Simulation summary

| crystal | space group | method | result |
|---|---|---|---|
| ZrTiNb₁₄ | Cmmm, orthorhombic | r²SCAN | PDOS(E_F) of zirconium 4d orbitals per eV per atom of Zr 1.24; PDOS(E_F) of titanium 3d orbitals per eV per atom of Ti 1.76; PDOS(E_F) of niobium 4d orbitals per eV per atom of Nb 1.22 |
| ScIn₂S₄ | Imma, orthorhombic | r²SCAN | PDOS(E_F) of scandium 3d orbitals per eV per atom of Sc 0.89; PDOS(E_F) of indium 5s orbitals per eV per atom of In 0.46; PDOS(E_F) of indium 5p orbitals per eV per atom of In 0.094; PDOS(E_F) of sulfur 3p orbitals per eV per atom of S 0.13 |
| BaPt2In | R-3m | r²SCAN | PDOS(E_F) of barium 5d orbitals per eV per atom of Ba 0.28; PDOS(E_F) of platinum 5d orbitals per eV per atom of Pt 0.23; PDOS(E_F) of indium 5s orbitals per eV per atom of In 0.060; PDOS(E_F) of indium 5p orbitals per eV per atom of In 0.41 |
| SrNi2Ir | R3m | r²SCAN | PDOS(E_F) of strontium 4d orbitals per eV per atom of Sr 0.065; PDOS(E_F) of nickel 3d orbitals per eV per atom of Ni 0.82; PDOS(E_F) of iridium 5d orbitals per eV per atom of Ir 0.96 |
| TaNbInC | P6̄m2, hexagonal | r²SCAN | PDOS(E_F) of tantalum 5d orbitals per eV per atom of Ta 0.63; PDOS(E_F) of niobium 4d orbitals per eV per atom of Nb 0.73; PDOS(E_F) of indium 5s orbitals per eV per atom of In 0.004; PDOS(E_F) of indium 5p orbitals per eV per atom of In 0.13; PDOS(E_F) of carbon 2p orbitals per eV per atom of C 0.063 |
| TiCuB | Cmcm, orthorhombic | r²SCAN | PDOS(E_F) of titanium 3d orbitals per eV per atom of Ti 0.70; PDOS(E_F) of copper 3d orbitals per eV per atom of Cu 0.082; PDOS(E_F) of boron 2p orbitals per eV per atom of B 0.074 |
| Cu₅Si | P6̄2m, hexagonal | r²SCAN | PDOS(E_F) of copper 3d orbitals per eV per atom of Cu 0.11; PDOS(E_F) of silicon 3p orbitals per eV per atom of Si 0.42 |
| Ca2NiIr3As4 | P-4m2 | r²SCAN | PDOS(E_F) of calcium 3d orbitals per eV per atom of Ca 0.25; PDOS(E_F) of nickel 3d orbitals per eV per atom of Ni 0.72; PDOS(E_F) of iridium 5d orbitals per eV per atom of Ir 0.48; PDOS(E_F) of arsenic 4s orbitals per eV per atom of As 0.026; PDOS(E_F) of arsenic 4p orbitals per eV per atom of As 0.30 |
| Hf₂Ru₅ZnB₂ | P4/mbm, tetragonal | r²SCAN | PDOS(E_F) of hafnium 5d orbitals per eV per atom of Hf 0.41; PDOS(E_F) of ruthenium 4d orbitals per eV per atom of Ru 1.03; PDOS(E_F) of zinc 3d orbitals per eV per atom of Zn 0.067; PDOS(E_F) of boron 2p orbitals per eV per atom of B 0.11 |
| Y₃Pd₇Ag₂ | R3̄m, rhombohedral | r²SCAN | PDOS(E_F) of yttrium 4d orbitals per eV per atom of Y 0.55; PDOS(E_F) of palladium 4d orbitals per eV per atom of Pd 0.19; PDOS(E_F) of silver 4d orbitals per eV per atom of Ag 0.036 |
| CrAs | P6₃/mmc, hexagonal | r²SCAN | PDOS(E_F) of chromium 3d orbitals per eV per atom of Cr 0.48; PDOS(E_F) of arsenic 4s orbitals per eV per atom of As 0.015; PDOS(E_F) of arsenic 4p orbitals per eV per atom of As 0.13 |
| Hf₄SnAsN₂ | P6̄m2, hexagonal | r²SCAN | PDOS(E_F) of hafnium 5d orbitals per eV per atom of Hf 0.40; PDOS(E_F) of tin 5s orbitals per eV per atom of Sn 0.025; PDOS(E_F) of tin 5p orbitals per eV per atom of Sn 0.23; PDOS(E_F) of arsenic 4s orbitals per eV per atom of As 0.010; PDOS(E_F) of arsenic 4p orbitals per eV per atom of As 0.063; PDOS(E_F) of nitrogen 2p orbitals per eV per atom of N 0.065 |
| Sc₄RuRh₃ | Pmmm, orthorhombic | r²SCAN | PDOS(E_F) of scandium 3d orbitals per eV per atom of Sc 0.25; PDOS(E_F) of ruthenium 4d orbitals per eV per atom of Ru 0.21; PDOS(E_F) of rhodium 4d orbitals per eV per atom of Rh 0.13 |
| Ca₂Ir₂Sn | C2/c, monoclinic | r²SCAN | PDOS(E_F) of calcium 3d orbitals per eV per atom of Ca 0.078; PDOS(E_F) of iridium 5d orbitals per eV per atom of Ir 0.15; PDOS(E_F) of tin 5s orbitals per eV per atom of Sn 0.010; PDOS(E_F) of tin 5p orbitals per eV per atom of Sn 0.23 |
| Au₂Zn₂Al | Pmmn, orthorhombic | r²SCAN | PDOS(E_F) of gold 5d orbitals per eV per atom of Au 0.068; PDOS(E_F) of zinc 3d orbitals per eV per atom of Zn 0.008; PDOS(E_F) of aluminum 3p orbitals per eV per atom of Al 0.45 |
| Ba₈Pd₂Pt₃ | C2/m, monoclinic | r²SCAN | PDOS(E_F) of barium 5d orbitals per eV per atom of Ba 0.39; PDOS(E_F) of palladium 4d orbitals per eV per atom of Pd 0.043; PDOS(E_F) of platinum 5d orbitals per eV per atom of Pt 0.043 |